Computed values

tetragonal intermetallic Ba2Pd4Zn3Sn (P-4m2, tetragonal) was studied in r2SCAN meta-GGA, where its interband contribution to ε_2 at 0.5 eV equals 65, its interband contribution to ε_2 at 0.75 eV equals 47, its interband contribution to ε_2 at 1 eV equals 36, its interband contribution to ε_2 at 1.25 eV equals 23, its interband contribution to ε_2 at 1.5 eV equals 21 and its interband contribution to ε_2 at 2 eV equals 12.

BaAg2SiTe4 (I222) was studied in r²SCAN+rVV10, where its 4d-projected local density of states at the Fermi level per eV per silver atom equals 0.007, its 5d-projected local density of states at the Fermi level per eV per barium atom equals 0.019, its 3p-projected local density of states at the Fermi level per eV per silicon atom equals 0.001, its 5s-projected local density of states at the Fermi level per eV per tellurium atom equals 0.00 and its 5p-projected local density of states at the Fermi level per eV per tellurium atom equals 0.021.

Within r2SCAN meta-GGA, tetragonal intermetallic Sc8Sn (I4/mmm, tetragonal) is found to have a ρ × λ (worst axis) of 29.6 ×10⁻¹⁶ Ω m².

monoclinic C3H12Li2N6O7S (C2/c, monoclinic) was studied in r²SCAN+rVV10, where its mean atomic volume equals 8.9 Å3/atom.

rhombohedral palladium vanadium telluride (Pd3VTe4) (R3m, rhombohedral) was studied in r²SCAN+rVV10, where its density of states at the Fermi level equals 0.43 per eV per atom.

rhombohedral intermetallic HfCu8Au3 (R3m, rhombohedral) was studied in r2SCAN meta-GGA, where its formation energy equals -0.11 eV per atom.

Within r²SCAN+rVV10, Ag3VSeS3 (R3m) is found to have a bandgap pressure coefficient α_P of 39.1 meV/GPa, a calculated change in band gap per unit volumetric strain of -1.01 eV, a calculated derivative of the smallest direct gap with respect to ln V of -1.41 eV and a modulus of hydrostatic compression of 25.7 GPa.

K2AgBr4 (P4/mmm) was studied in r²SCAN+rVV10, where its electric field gradient V_zz at Br equals 31.3 ×10²¹ V/m², its asymmetry parameter η of the Br EFG tensor equals 0.10, its Br quadrupolar coupling constant C_Q (absolute value) equals 234 MHz and its max. NQR freq. (Br) equals 117 MHz.

monoclinic thallium lanthanum samarium telluride (Tl3LaSm2Te6) (C2/m, monoclinic) was studied in r²SCAN+rVV10, where its electric field gradient V_zz at La equals 0.85 ×10²¹ V/m², its asymmetry parameter η of the La EFG tensor equals 0.62, its La quadrupolar coupling constant C_Q (absolute value) equals 4.26 MHz and its max. NQR freq. (La) equals 0.875 MHz.

rhombohedral intermetallic Mg4RhPd2Au (R-3m, rhombohedral) was studied in r2SCAN meta-GGA, where its 4d-projected local density of states at the Fermi level per eV per rhodium atom equals 0.67, its 4d-projected local density of states at the Fermi level per eV per palladium atom equals 0.26 and its 5d-projected local density of states at the Fermi level per eV per gold atom equals 0.084.

rhombohedral indium zirconium sulfide (InZrS2) (R3m, rhombohedral) was studied in r2SCAN meta-GGA, where its density of states at the Fermi level equals 0.49 per eV per atom.

orthorhombic intermetallic Y3CuAl4 (Pmmn, orthorhombic) was studied in r2SCAN meta-GGA, where its average Bader volume of Y equals 18.0 Å^3, its average Bader volume of Cu equals 24.1 Å^3 and its average Bader volume of Al equals 24.4 Å^3.

Within r²SCAN+rVV10 shifted to the HSE06 gap, orthorhombic Cl3 I1 Zn2 (Pmm2, orthorhombic) is found to have a direct absorption onset at α = 1 μm⁻¹ of 4.10 eV, a calculated absorption onset relative to the band gap of 1.28 eV, a direct absorption onset at α = 10 μm⁻¹ of 5.51 eV, an α_dir(589 nm) of 0.00 per μm and an ideal PCE at 0.5 μm absorber thickness (direct transitions only) of 0.6 %.

Within r2SCAN meta-GGA, monoclinic O7 P2 Rb2 Sr1 (C2/c, monoclinic) is found to have a r2SCAN band gap without spin-orbit coupling of 5.53 eV.

orthorhombic Ge2 Se1 Y3 (Immm, orthorhombic) was studied in r2SCAN meta-GGA, where its Y 4d orbital occupancy per atom equals 2.0, its centroid of the occupied Y 4d PDOS (E_F = 0) equals -2.12 eV, its Ge 4s orbital occupancy per atom equals 1.4, its centroid of the occupied Ge 4s PDOS (E_F = 0) equals -7.62 eV, its Ge 4p orbital occupancy per atom equals 3.1 and its centroid of the occupied Ge 4p PDOS (E_F = 0) equals -1.19 eV.

Within r2SCAN meta-GGA, LaAuSn2 (P21/m) is found to have an Au–Sn nearest-neighbor distance of 2.69 Å and a La–Au nearest-neighbor distance of 3.20 Å.

Within r2SCAN meta-GGA, tetragonal Ge1 La1 Pt1 Si2 (I4mm, tetragonal) is found to have an average Bader volume of La of 21.1 Å^3, an average Bader volume of Pt of 24.6 Å^3, an average Bader volume of Ge of 19.3 Å^3 and an average Bader volume of Si of 15.2 Å^3.

trigonal cesium manganese indium chloride (Cs3Mn2InCl9) (P-3m1, trigonal) was studied in HSE06 hybrid DFT, where its calculated E_g (direct) equals 0.81 eV.

Within r2SCAN meta-GGA, orthorhombic intermetallic La4CoPt3 (Pmm2, orthorhombic) is found to have a magnetic moment per atom of 0.00 μB/atom.

Within r2SCAN meta-GGA, triclinic Cu1 Eu2 Ge4 O12 (P-1, triclinic) is found to have a hole effective density of states (Nv) at 300 K of 2.5e+20 cm^-3, an energy separation to the next valence band of the same spin of 0.23 eV and an absolute VBM↑–VBM↓ separation of 0.33 eV.

Within r²SCAN+rVV10, monoclinic thallium indium protactinium selenide (TlIn2PaSe4) (P2/m, monoclinic) is found to have a 6s-projected local density of states at the Fermi level per eV per thallium atom of 0.042, a 6p-projected local density of states at the Fermi level per eV per thallium atom of 0.14, a 5s-projected local density of states at the Fermi level per eV per indium atom of 0.43, a 5p-projected local density of states at the Fermi level per eV per indium atom of 0.018, a 6d-projected local density of states at the Fermi level per eV per protactinium atom of 0.47 and a 5f-projected local density of states at the Fermi level per eV per protactinium atom of 0.84.

Within r²SCAN+rVV10, Rb2AcPuS4 (P2/m) is found to have a magnetic moment at the Pu site of 4.77 Bohr magnetons.

Within r2SCAN meta-GGA, monoclinic intermetallic La2CuSn3 (Cm, monoclinic) is found to have an electric field gradient V_zz at Cu of 1.93 ×10²¹ V/m², an asymmetry parameter η of the Cu EFG tensor of 0.04, a Cu quadrupolar coupling constant C_Q (absolute value) of 10.2 MHz and a max. NQR freq. (Cu) of 5.13 MHz.

Within r2SCAN meta-GGA, Pd8AuSi2 (Immm) is found to have an electric field gradient V_zz at Si of 1.96 ×10²¹ V/m² and an asymmetry parameter η of the Si EFG tensor of 0.94.